Computed values

the reaction NH3* → NH2* + H* on Mo(321) precovered with 1.2 C6H6 per nm² (1.67 nm² cell) was studied in rev-vdW-DF2 (remark: this method missed its lab check on clean surfaces' barriers; the clean surface's cell may differ in width), where its energy of the transition state less that on the clean surface, both relative to the gas equals 0.06 eV.
the reaction Si2H6* → SiH3SiH2* + H* on Si-terminated tetragonal MoSi2(112) precovered with 2.4 (CH3)3CN per nm² (1.65 nm² cell) was studied in r²SCAN+rVV10//rev-vdW-DF2 (remark: the same calculation in rev-vdW-DF2 missed its lab check on clean surfaces' barriers; the clean surface's cell may differ in width; it binds differently on the clean surface), where its energy of the transition state less that on the clean surface, both relative to the gas equals 0.36 eV.
WBr5* → WBr4* + Br* on Si-terminated tetragonal WSi2(112) with 5.6 Br/nm² preadsorbed (in-plane cell area 1.24 nm²) was studied in rev-vdW-DF2 (remark: this method missed its lab check on clean surfaces' barriers; the layer has a lower arrangement that the search missed; the surface itself rearranges; the layer rearranges into a lower form than its reference; it binds differently on the clean surface), where its energy of the transition state less that on the clean surface, both relative to the gas equals 4.10 eV.
the reaction AlH3(N(CH3)3)* → AlH3* + N(CH3)3* on Al-terminated Al3Ta(110) precovered with 5.7 I per nm² (slab area 1.4 × 10⁻¹⁴ cm² per cell) was studied in RPBE//rev-vdW-DF2 (remark: the surface itself rearranges; the layer rearranges into a higher form than its reference, and a lower one may exist; only an estimate, as no saddle converged; it binds differently on the clean surface), where its energy of the transition state less that on the clean surface, both relative to the gas equals 0.90 eV.
the reaction H2* → 2 H* on Si-terminated IrSi(011) (axes b < a < c) precovered with 12.7 H per nm² (slab area 1.57 × 10⁻¹⁴ cm² per cell) was studied in RPBE//rev-vdW-DF2 (remark: DFT didn't follow the whole path; the clean surface's value is doubtful), where its energy of the transition state less that on the clean surface, both relative to the gas equals -0.22 eV.
the reaction Co(iPr-amd)2* → Co(CH3CH(CH3)NC(CH2)NCH(CH3)CH3)(iPr-amd)* + H* on Si-terminated CoSi2(111) precovered with 4.0 CH3 per nm² (1.49 nm² cell, iPr-amd: N,N'-diisopropylacetamidinate) was studied in r²SCAN+rVV10//rev-vdW-DF2 (remark: the same calculation in rev-vdW-DF2 missed its lab check on clean surfaces' barriers; the clean surface was searched harder than the layer; may be bound too weakly, as this method favours another spin; it binds differently on the clean surface), where its energy of the transition state less that on the clean surface, both relative to the gas equals 2.38 eV.
Cl loss from SiCl$_{4}$* to give SiCl$_{3}$* and Cl* on the Si-terminated (110) facet of Mo$_{3}$Si already carrying 11.8 N adatoms per nm² (slab area 1.35 × 10⁻¹⁴ cm² per cell) was studied in RPBE//rev-vdW-DF2 (remark: the layer has a lower arrangement that the search missed; the surface itself rearranges; counts from the reactant's rearranged layer; may include a further rebuilding of the surface; the clean surface's value is doubtful), where its energy of the transition state less that on the clean surface, both relative to the gas equals 0.05 eV.
Within RPBE//rev-vdW-DF2, the reaction Rh(acac)(cod)* → Rh(cyclo[CH2CH2CHCHCH2CHCHCH])(acac)* + H* on Rh(211) precovered with 7.3 CO per nm² (1.78 nm² cell, acac: acetylacetonate, cod: 1,5-cyclooctadiene) (remark: it binds differently on the clean surface) is found to have an energy of the transition state less that on the clean surface, both relative to the gas of 4.00 eV.
Within RPBE//rev-vdW-DF2, the reaction RuCp2* + O* → Ru(cyclo[CCHCHCHCH])(Cp)* + OH* on Ru(10-15) precovered with 8.9 O per nm² (slab area 1.69 × 10⁻¹⁴ cm² per cell) (remark: the layer has a lower arrangement that the search missed; the barrier may be far too high, as the path may not begin at the reactant's lowest pose; the layer rearranges into a higher form than its reference, and a lower one may exist; the search may have missed a lower arrangement of the layer; the clean surface's cell may differ in width) is found to have an energy of the transition state less that on the clean surface, both relative to the gas of 2.83 eV.
Within RPBE//rev-vdW-DF2, cleavage of SiH$_{4}$* into SiH$_{3}$* + H* on a δ-Ni$_{2}$Si(100) slab (cell axes b < a < c) terminated by Ni and pre-covered by 13.4 Si per nm² (slab area 1.05 × 10⁻¹⁴ cm² per cell) (remark: the surface itself rearranges; it binds differently on the clean surface) is found to have an energy of the transition state less that on the clean surface, both relative to the gas of 1.91 eV.
the reaction SiHCl3* → SiHCl2* + Cl* on Si-terminated NbSi2(10-12) precovered with 13.7 Si per nm² (1.53 nm² cell) was studied in rev-vdW-DF2 (remark: this method missed its lab check on clean surfaces' barriers; the layer has a lower arrangement that the search missed; the clean surface's value is doubtful; it binds differently on the clean surface), where its energy of the transition state less that on the clean surface, both relative to the gas equals 0.66 eV.
Within RPBE//rev-vdW-DF2, Ir(CH$_{2}$CHCH$_{2}$)$_{3}$(a) → Ir(CH$_{2}$CHCH$_{2}$)$_{2}$(a) + CH$_{2}$CHCH$_{2}$(a) on oxygen-precovered iridium (211) at 7.7 O nm⁻² (slab area 1.82 × 10⁻¹⁴ cm² per cell) (remark: it binds differently on the clean surface) is found to have an energy of the transition state less that on the clean surface, both relative to the gas of 4.96 eV.
Within r²SCAN+rVV10//rev-vdW-DF2, the reaction AlH3(N(CH3)3)* → AlH3* + N(CH3)3* on Al-terminated θ-CuAl2(001) precovered with 0.5 iPr-amd per nm² (1.83 nm² cell, iPr-amd: N,N'-diisopropylacetamidinate) (remark: the same calculation in rev-vdW-DF2 missed its lab check on clean surfaces' barriers; only an estimate, as no saddle converged; the clean surface's cell may differ in width) is found to have an energy of the transition state less that on the clean surface, both relative to the gas of 0.04 eV.
Within optB88-vdW//rev-vdW-DF2, the reaction Si3H8* + Cl* → SiH3SiH2SiH2* + HCl* on Ru/Si-terminated CsCl-type RuSi(110) precovered with 7.2 Cl per nm² (0.97 nm² cell) (remark: the same calculation in rev-vdW-DF2 missed its lab check on clean surfaces' barriers; the barrier may be too high, as the path starts above the reactants' lowest state; the layer rearranges into a higher form than its reference, and a lower one may exist; the barrier may be too low, as DFT didn't follow the whole path; the clean surface was searched harder than the layer; it binds differently on the clean surface) is found to have an energy of the transition state less that on the clean surface, both relative to the gas of 2.93 eV.
Within r²SCAN+rVV10//rev-vdW-DF2, the reaction TiCpCl3* → TiCl3* + (Cp)* on Al-terminated Al3Ti(110) precovered with 2.9 CH3CH(CH2)CH3 per nm² (slab area 1.4 × 10⁻¹⁴ cm² per cell) (remark: the same calculation in rev-vdW-DF2 missed its lab check on clean surfaces' barriers; the barrier may be too high, as the path starts above the reactants' lowest state; the layer rearranges into a higher form than its reference, and a lower one may exist; the search may have missed a lower arrangement of the layer; the clean surface's value is doubtful) is found to have an energy of the transition state less that on the clean surface, both relative to the gas of 1.15 eV.
the reaction Ti(CH3CH(CH3)O)4* → Ti(CH3CH(CH3)O)3* + CH3CH(CH3)O* on Si-terminated C54-TiSi2(111) precovered with 4.4 I per nm² (1.82 nm² cell) was studied in r²SCAN+rVV10//rev-vdW-DF2 (remark: the same calculation in rev-vdW-DF2 missed its lab check on clean surfaces' barriers; the surface itself rearranges; the layer rearranges into a higher form than its reference, and a lower one may exist; only an estimate, as no saddle converged; it binds differently on the clean surface), where its energy of the transition state less that on the clean surface, both relative to the gas equals 0.69 eV.